According to LAK on r2SCAN geometries, an O atom (neighbours Ga at 1.87 Å (which has 4 O), Ga at 1.98 Å (5 O), In at 2.16 Å (5 O); 2.53 Å from the defect) at interstitial H (charge 0; as H on metal; nearest metals In at 2.0 Å, Ga at 2.1 Å, Ga at 2.7 Å, Ga at 2.7 Å and In at 2.8 Å) in a-InGaZnO<sub>4</sub> (cooling rate 3 K/ps) (remark: a learned potential made the glass; the structure isn't a minimum in HSE06; this form is never the stable one in HSE06) has an isotropic ¹⁷O hyperfine coupling of -14.3 MHz, a principal ¹⁷O hyperfine value (smallest in size) of 0.1 MHz, a principal ¹⁷O hyperfine value (middle in size) of 0.7 MHz and a principal ¹⁷O hyperfine value (largest in size) of -43.8 MHz.